Simulation summary

| formula | space group | theory | states at the Fermi level [per eV per atom] |
|---|---|---|---|
| monoclinic La3Ir4Ga2 | C2/m | r²SCAN | 0.58 |